one molecule of H2S on freestanding holey graphene with one carbon hexagon removed and the 6 C atoms bordering the hole exchanged for O / transition-state theory on RPBE-D3(0) on r2SCAN+rVV10 geometries (remark: not checked against measurements; rough, by a factor of ten or more; no tunnelling) / log10 of the through-sheet barrier-crossing rate (s⁻¹ per pore, from the gas phase at 1 bar, 25 °C): -18.5 / log10 of the through-sheet barrier-crossing rate (s⁻¹ per pore, from the gas phase at 1 bar, 400 °C): -5.2
free-standing 1H-WS2 monolayer with one top-face S monovacancy and a single He atom on the sheet / transition-state theory on rev-vdW-DF2 on r2SCAN+rVV10 geometries (remark: not checked against measurements; rough, by a factor of ten or more; no tunnelling) / log10 of the through-sheet barrier-crossing rate (s⁻¹ per pore, from the gas phase at 1 bar, 25 °C): -89.9 / log10 of the through-sheet barrier-crossing rate (s⁻¹ per pore, from the gas phase at 1 bar, 400 °C): -36.2
one Kr atom on free-standing monolayer h-BN with a six-atom hole (one ring) whose 6 rim atoms each carry one H / transition-state theory on rev-vdW-DF2 on r2SCAN+rVV10 geometries (remark: not checked against measurements; rough, by a factor of ten or more; no tunnelling) / log10 of the through-sheet barrier-crossing rate (s⁻¹ per pore, from the gas phase at 1 bar, 25 °C): -27.7 / log10 of the through-sheet barrier-crossing rate (s⁻¹ per pore, from the gas phase at 1 bar, 400 °C): -9.0
one H atom on free-standing pristine monolayer h-BN / transition-state theory on r2SCAN+rVV10 (remark: not checked against measurements; bonds of the sheet break open; the atom probably desorbs more easily than it passes; rough, by a factor of ten or more; no tunnelling) / common logarithm of the rate per second of passage over the barrier through the sheet, from where it lands, at 25 °C: -42.1 / log10 of the prefactor for crossing the barrier through the sheet in s⁻¹ (from where it lands, 25 °C): 8.2 / common logarithm of the rate per second of passage over the barrier through the sheet, from where it lands, at 400 °C: -12.4 / log10 of the prefactor for crossing the barrier through the sheet in s⁻¹ (from where it lands, 400 °C): 9.9